formula  space group  system  theory  remark  result
fluorinated monoclinic HfO<sub>2</sub>(-111) surface (18.3 F/nm²)  -  C atom (in C2H6In; bonded to 3 H and In; one of 2 alike) of reacted InMe3 (split into C2H6In (on F) and CH3 (on Hf)), coverage 0.76 per nm²  HSE06 ΔSCF on r2SCAN+rVV10 geometries  its lab check passed, but had no case like this; the surface is metastable, as it has a lower form; other products may be lower  C 1s XPS binding energy referred to the vacuum level of the surface before adsorption and calibrated to a single measured peak 290.54 eV
the aqueous cleavage of the Si-O bond of Si(CH=CH2)(OH)2-OSiH3 (a cluster model of a low-k film or a silane's monolayer) by HF  -  3 further explicit waters, etchant at 1 mol/L, associative path  LC-ωPBE-D3(BJ)/SMD//B3LYP-D4  this method missed its lab check  largest free energy barrier at 25 °C measured from the reactants or any preceding minimum 54.4 kJ/mol; common logarithm of the transition-state theory (TST) rate per bond per second in 1 molar etchant at 25 °C 3.3
gaseous Zr(OtBu)4  -  -  PBE0-D3(BJ)  -  coordination bond length Zr-O, central atom to ligand 1.925 Å; IAO charge on the central Zr 1.57 e; atoms-in-molecules (AIM) charge of the central Zr atom 2.64 e
Ru(0001), with a quarter layer of O in hcp hollows (2×2)  -  reaction aniline → C6H6N* + H* (by C-H scission, on the surface's metal atoms), 1.01 nm² cell, gas at 10 Pa  transition-state theory on rev-vdW-DF2//r2SCAN+rVV10  this method missed its lab check on sticking probabilities; assumes that the H is carried off  log10(net TOF / s⁻¹) at 150 °C, without competing reactions 1.6; log10(net TOF / s⁻¹) at 250 °C, without competing reactions 3.4; log10(net TOF / s⁻¹) at 350 °C, without competing reactions 3.1; log10(net TOF / s⁻¹) at 450 °C, without competing reactions 2.6
a-SiN:H with 20 at.% H (Si<sub>44</sub>N<sub>62</sub>H<sub>26</sub> model)  -  one CH4 molecule, at one cell's lowest site, centred 2.09 Å from the nearest atom of the undisturbed glass, closest contact H to H 1.94 Å  rev-vdW-DF2 on r2SCAN+rVV10 geometries  not checked against measurements; the glass is a bond-switching model  solution energy E<sub>sol</sub> (gas-phase reference, negative = bound) 0.53 eV
clean AlN(10-10)  -  C atom (in C2H6N; bonded to 3 H and N; one of 2 alike) of reacted SiH(NMe2)3 (split into C4H13N2Si (on Al and N) and C2H6N (on Al)), coverage 1.08 per nm²  r2SCAN ΔSCF on r2SCAN+rVV10 geometries  not checked against measurements; other products may be lower  C 1s core-level shift (CLS) referenced to C with 3 H and one N as bonded neighbors in the free tris(dimethylamino)silane (3DMAS) molecule -0.98 eV; C 1s core-electron binding-energy shift excluding final-state relaxation, relative to C coordinated by 3 H and N in gas-phase SiH(NMe₂)₃ 0.40 eV; final-state (screening) part of the C 1s shift (relative to C bonded to 3 H and N in gaseous SiH(NMe2)3) -1.38 eV
amorphous Al2O3 with 7.2 OH per nm²  -  surface Al atom (bonded to 5 O, and to N of the adsorbate; 1.9 Å below the adsorbate-free surface's top heavy atom) beside intact adsorbed HNMe2, coverage 0.90 per nm²  HSE06 ΔSCF on r2SCAN+rVV10 geometries  one small patch, and a learned potential made the glass; the surface is metastable, as it has a lower form  XPS chemical shift of Al 2p3/2 from the substrate component 0.55 eV
amorphous In-Ga-Zn oxide (In:Ga:Zn = 2:3:1)  -  In atom (bonded to 6 O at 2.05 to 2.50 Å), defect-free, quenched sample 1  HSE06 on r2SCAN geometries  such values missed their lab check, which had only other elements; a learned potential made the glass  ¹¹⁵In NMR quadrupolar coupling parameter C_Q 351 MHz
Ga-doped, O-deficient tetragonal Hf<sub>0.5</sub>Zr<sub>0.5</sub>O<sub>2</sub> (P42/nmc) with Ga on 12.5% of cation sites and compensating vacancies on 3.12% of O sites  -  clamped to the polar phase's (111) plane at -2% biaxial strain, in its own lowest orientation, one quasi-random Hf14Zr14Ga4O62 cell  r2SCAN+rVV10  this method missed its lab check; the tetragonal cell is distorted, and is tetragonal only on average; linear only in small fields  average clamped static dielectric constant 25.7; static permittivity normal to the film at fixed strain, with its fourfold axis at about 55° to the film's normal 28.0; minimum principal value of the static relative permittivity tensor at fixed strain 24.0; median principal value of the static relative permittivity tensor, constant strain 24.4; ε<sub>max</sub>^S (static, largest principal value) 28.8
amorphous multicomponent oxide with In, Ga and Zn cations in a mole ratio of 2:1:2  -  H atom (neighbours Zn at 1.59 Å (which has 3 O), Zn at 1.75 Å (4 O); nearest O at 2.41 and 2.54 Å) at interstitial H (charge -1; as H on metal; nearest metals Zn at 1.6 Å, Zn at 1.7 Å, Ga at 2.8 Å, Zn at 3.3 Å and Ga at 3.3 Å)  DFT (r2SCAN)  such values missed their lab check, which had only other elements; a learned potential made the glass; usually not the lowest form at this charge  ²H NMR quadrupolar coupling parameter C_Q 0.077 MHz; EFG tensor asymmetry 0.26
an O vacancy near the interface of amorphous Al2O3 on amorphous InGaZnO4  -  5.1 Å into the amorphous Al2O3 from interface 2  hybrid DFT (HSE06)  one site in one model; one charge is only metastable; this method missed its lab check  (+1/0) charge transition level above the a-InGaZnO<sub>4</sub> VBM 3.10 eV
amorphous Ga-Zn oxide (Ga:Zn = 5:1)  -  O atom (neighbours Ga at 1.87 Å (which has 3 O), Ga at 1.88 Å (4 O), Ga at 2.09 Å (5 O); 2.49 Å from the defect) at an O vacancy (charge +1; the missing O was bonded to 3 Ga and 1 Zn; nearest metals Ga at 1.7 Å, Ga at 2.1 Å, Ga at 2.1 Å, Zn at 2.7 Å and Ga at 3.5 Å)  DFT (r2SCAN)  a learned potential made the glass; this form is never the stable one in HSE06  s-orbital spin population in the atom's PAW sphere 0.006 electrons; p-electron spin moment of the atom within its PAW sphere 0.053 electrons
clean Mo(110)  -  reaction MoO2Br2 → MoOBr2* + O*, 1.12 nm² cell  r2SCAN+rVV10  this method missed its lab check on barriers; a higher saddle may lie on the way; a structure isn't fully relaxed; an unconfirmed saddle  saddle-point energy relative to the isolated reactants -5.58 eV
gas-phase ion-pair formation e⁻ + ZnEt(nBu) → ZnEt⁻ + nBu⁺ (rearranged) + e⁻  -  -  r2SCAN-D4//ωB97X-D3(BJ)  not checked against measurements  thermochemical threshold E<sub>th</sub>(0 K) 9.05 eV
SiO<sub>2</sub>(101) surface (α-cristobalite) bearing 4.9 OH/nm² as single silanols  -  reaction O-H* + Mo(NtBu)2(NMe2)2 → O-Mo(NtBu)(NHtBu)(NMe2)2* (addition across a double bond), 1.63 nm² cell  RPBE//r2SCAN+rVV10  not checked against measurements  activation energy from the adsorbed state 0.54 eV; energy of the transition state above the separated reactants 0.93 eV; E<sub>a</sub>,rev 0.31 eV; E<sub>a</sub>,overall (largest energy increase from any state to a later one) 0.93 eV
amorphous SiO2 with one OH group to six Si (modelled as Si36O75H6)  -  reaction Si-OH + NH3 → Si-NH2 + H2O of one molecule with one Si-OH bond, at one 1.61 Å bond picked for a low transition state, with the attacked Si bonded to 4 O, and the leaving O to 1 H and 1 Si at an angle of 131° to the bond  transition-state theory on r2SCAN+rVV10  not checked against measurements; the glass is a bond-switching model; other bonds change too; the highest of 2 saddles; no tunnelling or back reaction  log10(A/s⁻¹) at 900 °C (ZPE term included in A) 11.0
a-InZnO (In:Zn = 5:1)  -  O atom (bonded to 4 In; to 3 In without the defect; 2.20 Å from the defect) at an O vacancy holding one H (charge +1; as H on metal; the missing O was bonded to 4 In; nearest metals In at 2.2 Å, In at 2.3 Å, In at 2.5 Å, In at 2.7 Å and Zn at 2.9 Å)  DFT (r2SCAN)  not checked against measurements; a learned potential made the glass; without the cell's charged background, about 0.2 eV higher per unit of positive charge; with the core hole its sign may differ  O 1s XPS binding energy shift (initial-state approximation) referenced to the mean of all O sites in the defect-free film 0.33 eV; initial-state O 1s core-level binding energy shift relative to the same atom in the defect-free structure 0.25 eV
bixbyite In2O3  Ia-3  F on O's site next to a vacancy of In, charge -1, spin 1/2, on the In site with 6 O at a mean 2.19 Å, about C1 symmetry, nucleus: F with 3 In at 2.21 to 2.31 Å, part of the defect, 4.61 Å from the atom with the most spin  hybrid DFT (HSE06)  this charge is never the stable one; in a test radical the isotropic part was over 25% off the all-electron value  ¹⁹F principal hyperfine coupling constant (smallest in magnitude) -1.06 MHz; ¹⁹F hyperfine A-tensor eigenvalue with the second-largest absolute value -1.08 MHz; largest-magnitude ¹⁹F HFC tensor principal component 1.08 MHz; A<sub>FC</sub>^core(¹⁹F) 0.06 MHz
wurtzite BeO  -  C<sub>Be</sub> defect, in the growth that favours it most, with chemical potentials relative to the elements of 0 eV for C and -3.79 eV for Be  r2SCAN with HSE06 band edges  an unsure finite-size correction; not checked against measurements  E<sub>form</sub> at the VBM (q = -3) 25.70 eV; E<sub>form</sub> at the VBM (q = -4) 33.71 eV
ZnO  P6<sub>3</sub>mc  Cd substituting for Zn at an IDB*-type inversion domain boundary on (10-10), charge 0  DFT (r2SCAN)  not checked against measurements  ΔE<sub>seg</sub> (site adjacent to the fault plane, nearest position, negative = segregation favored) -0.032 eV
InGaZnO<sub>4</sub> (amorphous, quench rate = 3 K/ps)  -  Ga atom (bonded to 4 O; 3.61 Å from the defect) at an O vacancy (charge +2; the missing O was bonded to 3 In; nearest metals In at 1.9 Å, In at 2.3 Å, In at 2.3 Å, Ga at 3.0 Å and Ga at 3.5 Å)  DFT (r2SCAN)  such values missed their lab check; a learned potential made the glass  C_Q(⁷¹Ga) -22.7 MHz; EFG tensor asymmetry 0.83
Cu  Fm-3m  (111) cleavage with Rh replacing Cu atoms at the fracture plane, 4.52 Rh per nm² or 1 per 4 primitive cells of the plane, neutral cell, cut between atomic planes 2.06 Å apart, with Rh on the relaxed surface after cleaving  DFT (r2SCAN)  -  partial charge on rhodium from Bader analysis -0.41 e; minimum Rh-Cu distance 2.527 Å; height of rhodium relative to the outermost substrate atom 0.00 Å
gas-phase dissociative ionization e⁻ + GaMe3(PMe3) → GaMe2(PMe3)⁺ + CH3 + 2 e⁻  -  -  B2GP-PLYP-D3(BJ)//ωB97X-D3(BJ)  not checked against measurements  thermochemical threshold E<sub>th</sub>(0 K) 7.80 eV
clean W(110)  -  Si2Cl6 adsorbed, 1.13 nm² cell  r2SCAN+rVV10  a lower, reacted state exists  nearest-neighbour distance from the molecule's Cl to surface W 2.79 Å; net charge of the adsorbed molecule by Bader charge analysis -0.29 e